Crystal, Symmetry, System, Method, Remark, Result
amorphous In-Ga oxide (In:Ga = 2:1), -, "In atom (bonded to 6 O; 3.92 Å from the defect) at interstitial H (charge -1; as H on metal; nearest metals In at 1.8 Å, Ga at 2.5 Å, Ga at 2.8 Å, Ga at 2.9 Å and Ga at 3.0 Å)", HSE06 on r2SCAN geometries, "such values missed their lab check, which had only other elements; a learned potential made the glass; usually not the lowest form at this charge; includes a lasting rearrangement of the glass", ¹¹⁵In nuclear quadrupole coupling constant (C_Q) -195 MHz
c-In2O3, -, "Sn_In-N_O, energetically preferred configuration in each charge state", DFT-HSE06, the supercell may bias an open shell's anisotropy; not checked against measurements, "algebraically smallest eigenvalue of Pij, the elastic dipole tensor, in the +1 charge state with EF at the valence-band edge (positive if the crystal expands) -1.2 eV; intermediate principal double-force moment of the defect (elastic dipole, positive = expansive), charge +1, Fermi level at the top of the valence band 0.2 eV; largest eigenvalue of the defect force-dipole tensor at charge +1, with the Fermi level at the valence band edge (positive when the defect expands the lattice) 2.0 eV"
Ni2Si, Pnma, Ca_Si defect, DFT-r2SCAN, not checked against measurements, heat of solution of calcium (references: bulk Ca and bulk Si) 2.87 eV
gas-phase dissociation Mo(C2Me2)(CO)5 → Mo(C2Me2)(CO)4 + CO, -, C2Me2: 2-butyne, r2SCAN-D4//ωB97X-D3(BJ), not checked against measurements, bond dissociation energy D_0 1.08 eV
Si(CH2CH2CF3)(CH3)2-OSiH3 cluster (model of a silylated oxide or low-k film) undergoing Si-O bond scission by water in aqueous solution, -, "model with 3 extra explicit waters, reacting associatively in pure water", ωB97M-V/C-PCM//B3LYP-D4, this method missed its lab check; the change with temperature is unreliable, per-bond log10 TST rate (rate in s⁻¹) in water alone at T = 80 °C -10.6; per-bond log10 TST rate (rate in s⁻¹) in water alone at T = 160 °C -8.0
SiO2, P42/mnm, "mode I cleavage on (100), rutile-type, interlayer spacing 0.47 Å at the cleavage plane, O as the top layer of each surface", r2SCAN+rVV10 on r2SCAN geometries, not checked against measurements, "ideal work of separation to form two surfaces relaxed with (1×1) periodicity 3.27 J m-2; rigid W_sep (both faces together, unrelaxed) 5.37 J m-2; σ_max of the rigid traction–separation curve (estimated at the r²SCAN peak position) 45.2 GPa"
OH/NH-terminated β-Si3N4(0001) with 6.0 OH nm⁻² and 6.0 NH nm⁻², -, "surface O atom (bonded to Si, and to B of the adsorbate; accepting an H bond from N; level with the adsorbate-free surface's top heavy atom) beside intact adsorbed BF3, coverage 0.67 × 10¹⁴ cm⁻²", r2SCAN+rVV10, "the surface is metastable, as it has a lower form; a bond of the surface opens", O–Si bond length 1.60 Å; surface–adsorbate O–B bond length 1.49 Å; d(H···A) of the H-bond accepted from N 1.70 Å
Si2H6 adsorbed on Si-terminated NbSi2(10-12) precovered with 7.8 CH3O per nm², -, 1.53 nm² cell, rev-vdW-DF2, this method missed its lab check on clean surfaces; the surface itself rearranges; an adsorbed state may be short-lived; it may split as it lands; it binds differently on the clean surface, adsorption energy penalty vs. the clean surface (positive = weaker binding) 0.70 eV
4H-SiC, P63mc, "Ag_Si defect, 4H polytype, charge -2, spin 1/2, on the hexagonal site of Si, about C1 symmetry, nucleus: C with 4 Si at 1.87 to 1.90 Å, 6.35 Å from the atom with the most spin", PBEsol on HSE06 geometries, -, "carbon-13 contact hyperfine coupling 10.4 MHz; dipolar part of the ¹³C hyperfine interaction, (A∥ − A_iso)/2 5.79 MHz; Voronoi atomic spin population ρ 0.050 electrons"
CdSe, P63mc, "Ag substituting for Cd at the I2 intrinsic stacking fault on (0001), charge state -1, relative to its bulk site on the lower-energy side of the polar fault", r2SCAN (VASP), not checked against measurements; uncertain by about 0.01 eV from the potential step across the fault, segregation energy in a cubic-stacked layer 0.4 Å from the fault centre towards the cation face 0.011 eV; relative defect energy ΔE at a cubic (k) site 3.1 Å from the fault mid-plane towards the anion-polar face 0.041 eV; site energy at 4.0 Å from the fault center toward the cation face (hexagonal stacking) -0.004 eV; site energy at 11.1 Å from the fault center toward the cation face (hexagonal stacking) 0.000 eV
anatase (TiO2), -, "Be diffusing interstitially, path: the lowest for long-range travel, charge +2", DFT-HSE06, not checked against measurements, "migration energy 1.27 eV; migration volume ΔVm = ∂Em/∂P 0.3 Å³; ∂Em/∂ε_biax in the (001) plane, tensile strain positive -142 meV/%; minimum strain derivative of the migration barrier over orientations, uniaxial stress along [100] (tensile strain positive) -82 meV/%; max. dE_m/dε over orientations (uniaxial stress ∥ [100], tensile ε > 0) -31 meV/%"
a-GaZnO (Ga:Zn = 2:1), -, "O atom (bonded to 2 Ga and 1 Zn; 3.60 Å from the defect) at interstitial H (charge -1; as a hydroxyl; nearest metals Ga at 2.4 Å, Zn at 2.7 Å, Ga at 2.8 Å, Ga at 3.0 Å and Ga at 3.0 Å)", DFT-r2SCAN, such values missed their lab check; a learned potential made the glass; metals trap two of the electrons, C_Q(¹⁷O) 5.73 MHz; asymmetry ηQ of the quadrupole coupling tensor 0.14
W dissolved interstitially in amorphous silicon nitride SiN:H with 20% H, -, "net charge +2, Fermi energy at midgap, cell average over ground-state sites", r2SCAN+rVV10 on r2SCAN geometries, not checked against measurements; the glass is a bond-switching model; the glass settled further in some cells, solution energy relative to bulk W 4.29 eV; solution energy relative to a free W atom -4.06 eV
"thermal ALD of CuAl on Al/Cu-terminated η2-CuAl(001) (axes b < c < a) from Cu(hfac)(vtms), then AlH3(N(CH3)3)", -, "doses: 10 Pa for 2 s then 100 Pa for 10 s, with 5 s purges, hfac: hexafluoroacetylacetonate, vtms: vinyltrimethylsilane, SiC5H12", a mean-field microkinetic model on rev-vdW-DF2 (worse than guessing on published processes), "this model missed its lab check; the precursor already loosens a ligand as it lands; the model has no sink for the precursor's carbon, so any that stays limits growth; some by-products' volatility is assumed; saturation is unsure, as dense layers rebuild the surface; the cycles deposit an excess of the co-reactant's metal, off the film's composition, with solid Al2O3 favoured; the co-reactant alone keeps depositing its own metal", "net GPC (Al, 300 °C) 1e+07 atoms/nm²; net GPC (Cu, 300 °C) 0.20 atoms/nm²; net GPC (Al, 400 °C) 1.1e+07 atoms/nm²; net GPC (Cu, 400 °C) 0.49 atoms/nm²"
antiferrodistortive SrTiO3, -, "Co_Ti defect, spin magnetic moments of 4 and 3 μB in charge states -1 and -2, respectively", HISS + one-dimensional multiphonon theory with HSE06 coupling, "depends on the cell's size; may include a distortion of the host itself; from an extrapolated curve; other routes probably dominate; such values missed their lab check badly, and real capture can be far faster", "hole-capture cross section of the -2 charge state at room temperature, direct multiphonon process 2e-16 cm²"
W2C, P-31m, "In migration by the vacancy mechanism, on W's site, paired with a vacancy of W", RPBE on r2SCAN geometries, not checked against measurements; the host rearranges differently round the pair and the lone vacancy, binding energy of the solute–vacancy pair (positive values mean binding) 0.89 eV
Ga2O3 in the amorphous state, -, "O atom (bonded to 3 Ga at 1.85 to 2.01 Å), quenched sample no. 8, free of defects", HSE06 on r2SCAN geometries, such values missed their lab check; a learned potential made the glass, C_Q(¹⁷O) 5.89 MHz
"In2O3:B (Ia-3, [B] = 9.5×10²⁰ cm⁻³, 3.12% of In sites)", -, "periodic neutral impurity centers of point group 1, first coordination shell of 6 O, pristine r2SCAN lattice vectors, non-SOC calculation", HSE06 on r2SCAN geometries, "not checked against measurements; another form is close in energy, and other methods may prefer it", free-carrier-to-dopant ratio n_free/N_dop (carriers in host bands) 0.00
O_i near the Al2O3/GaAs(001) interface with Ga termination, -, "0.7 Å into the GaAs from interface 2, the lower cation-terminated (001) face of GaAs against Al2O3, bonded to 4 Al at charge 0, bonded to 2 Al at charge -2, Fermi level at the VBM of GaAs, against O2 molecules", HISS, one site in one model; the defect moves or rebonds away from this site; not checked against measurements, ΔHf (q = 0) -1.87 eV
a-InZnO (In:Zn = 5:1), -, "O atom (bonded to 3 In and 1 Zn at 2.06 to 2.25 Å), quenched sample no. 5, free of defects", DFT-r2SCAN, such values missed their lab check; a learned potential made the glass, C_Q(¹⁷O) -3.64 MHz; asymmetry ηQ of the quadrupole coupling tensor 0.55
Ba-alloyed rock-salt CaO containing 2 Ba in place of Ca per 16 formula units, -, "one quasi-random cell, stress-free, space group Fmmm, pseudocubic axes a ≤ b ≤ c, single domain at 0 K and fixed strain", r2SCAN+rVV10 with PBEsol's Born charges and ε∞, this method missed its lab check, min. principal dielectric constant (static) 19.2; second-largest principal static dielectric constant 21.9; max. principal static k-value 23.0
Pb dissolved interstitially in amorphous silicon nitride SiN:H with 20% H, -, "for q = +1, averaged over cells with only the lowest-energy site of each counted", DFT-r2SCAN, this method missed its lab check; the glass is a bond-switching model; the guest binds to a flaw of the glass in some cells, shortest Pb–X distance (X = any atom) 2.56 Å
SiFN(CH3)2* → N(CH3)2* + SiF* on the Si-terminated ZrSi2(021) surface (c < a < b), -, -, rev-vdW-DF2, -, "breaking N-Si bond distance at the TS 2.49 Å; abs(ν_imag) at the TS, rigid slab 125 cm^-1; q_Bader(ads) at the TS -0.87 e; ZPE difference between transition state and initial state -0.04 eV"
amorphous In-Ga-Zn oxide (In:Ga:Zn = 2:1:2), -, "O atom (bonded to 1 Ga and 2 Zn; 3.20 Å from the defect) at interstitial H (charge -1; as a hydroxyl; nearest metals Zn at 2.3 Å, Zn at 2.4 Å, In at 2.4 Å, Zn at 2.5 Å and Ga at 3.3 Å)", LAK on r2SCAN geometries, "such values missed their lab check; a learned potential made the glass; it may ionize in a larger cell; metals trap two of the electrons, and in HSE06 such forms are almost never as stable as charge +1", C_Q(¹⁷O) 4.42 MHz
"HfO2(-111) (monoclinic, fluorinated, F coverage 18.3 nm⁻²)", -, "surface F atom (bonded to Hf; 0.5 Å below the adsorbate-free surface's top heavy atom) beside intact adsorbed ClF3, coverage 0.76 × 10¹⁴ cm⁻²", HSE06 ΔSCF on r2SCAN+rVV10 geometries, "its lab check passed, but had no case like this; the surface is metastable, as it has a lower form; partly dissociated, with a bond stretched by over 18%; a bond of the surface opens", "F 1s core-level binding energy (CLBE, from the surface's pre-adsorption vacuum level, aligned to one measured peak) 691.17 eV"
wurtzite ZnO doped with 16.7% Mn on the cation sites, -, "σ = 0, Zn40Mn8O48 SQS (one configuration), lowest path found for P reversal of 48 f.u., no constraint on the path", DFT-r2SCAN, "not checked against measurements; a structure has almost no gap, so the k-mesh may be too coarse; an electronic state is unsure", barrier height for polarization switching 58.4 meV per formula unit
intermediate in the aqueous oxidation of the Si-H bond of Si(SiH3)3-H (a cluster model of silicon) by H2O2, -, "2 further explicit waters, etchant at 1 mol/L, multistep oxidation; at this point: adduct", B3LYP-D4/C-PCM, -, d(Si–H) for the bond to the leaving group 1.576 Å; Si-O bond length (entering group) 1.972 Å; angle between the newly bound group and the leaving group at the reaction center 172 °
"Ge-substituted cubic BN (F-43m) ([Ge] = 1.3×10²¹ cm⁻³, 1.56% of B sites)", -, "neutral dopants on a regular lattice, r2SCAN cell of the dopant-free crystal, SOC off", LAK on r2SCAN geometries, the same calculation in HSE06 missed its lab check, "calculated band gap change of the undoped host at the same electron concentration in a jellium background -0.022 eV; m*e,opt of the undoped host at matched carrier density with jellium compensation 0.425 m₀; bare plasma energy of the jellium-doped host at the same electron density 2.08 eV"
"hydroxylated α-Al2O3(0001), with 15.3 bridging OH per nm²", -, "band of the symmetric C-H stretch of CH3 bonded to C (mixed with the antisymmetric C-H stretch of CH2 bonded to two C; one mode per cell) at the reacting site after the step O-H* + Ru(EtCp)2 → O-Ru(EtCp)* + EtCpH, 1.4 nm² cell", DFT-PBEsol, "not checked against measurements; the product may have lower forms; rough, from few k-points", IR band intensity per simulation cell (sum over both field directions parallel to the surface) 4.1 km/mol
interstitial Hf in amorphous Si3N4, -, "net charge +4, Fermi energy at midgap, cell average over ground-state sites", DFT-r2SCAN, not checked against measurements; a learned potential made the glass; the guest binds to a flaw of the glass in some cells, solution energy relative to bulk Hf 2.54 eV; solution energy relative to a free Hf atom -3.83 eV
"amorphous mixed oxide of indium, gallium and zinc in the atomic proportions 1:1:4", -, "O atom (bonded to 2 In and 1 Ga; 3.15 Å from the defect) at an O vacancy holding one H (charge +1; as H on metal; the missing O was bonded to 1 In and 3 Zn; nearest metals Zn at 1.8 Å, Zn at 1.8 Å, Zn at 2.0 Å, In at 2.4 Å and Ga at 3.6 Å)", DFT-r2SCAN, such values missed their lab check; a learned potential made the glass, C_Q(¹⁷O) 4.16 MHz; asymmetry ηQ of the quadrupole coupling tensor 0.80
"Hf0.5Zr0.5O2 + 6.25 at.% Sn (cation basis), orthorhombic Pbca, antipolar", -, "in-plane cell vectors of the polar phase's (111) plane scaled by 0% biaxial strain, own orientation of lowest energy, one special quasi-random Hf15Zr15Sn2O64 cell", HSE06 on r2SCAN+rVV10 geometries, not checked against measurements, "HOMO energy relative to the polar Pca2_1 film, anion-aligned -0.11 eV; CBM relative to the polar Pca21 film's CBM, anion-aligned -0.10 eV"